Computed values

1. Zn-doped AlAs (F-43m, 6.25% of Al sites substituted, 1.4×10²¹ cm⁻³), periodic doping, neutral charge state, lattice vectors held at pristine r2SCAN values, -43m symmetry at the dopant: r2SCAN (remark: not checked against measurements) avg. NN bond length at the Zn atom 2.454 Å, Zn off-centering distance 0.00 Å, avg. NN bond length of the replaced host atom (undoped) 2.459 Å